First-principles data

At the r2SCAN level, a (130) slab of NaBa2Ca2B3N6 (C2/m) shows a γ_surf of 0.87 J/m2.
According to r²SCAN+rVV10, K4SiSe2S2 (P2_12_12) has a D_calc of 2.50 g/cm3, a decomposition energy ΔEd (compound minus competing phases) of 70 meV per atom and an atomization energy per atom of 3.49 eV/atom.
At the r2SCAN level, K3PtO4 (I4/mmm) shows a decomposition energy per O2 released of 1.81 eV per molecule and a first-step weight loss due to O2 release of 2.1 %.
According to HSE06, LaPaO4 (I4_1/amd) has a calculated Eg (direct) of 4.58 eV.
According to r2SCAN, a (11-24) slab of HfTiCu (P6_3/mmc) has a work function of 3.87 eV.
At the HSE06+D3 level, Ge3Se5F2 (I-4) shows a volume of 23.5 Å³/atom.
According to r2SCAN, a (0001) slab of RbNb3Mo2O14 (P-3m1) has an IP of 6.49 eV.
At the HSE06+D3 level, Ti6SiS14 (R-3) shows a ΔEf of -1.29 eV/atom.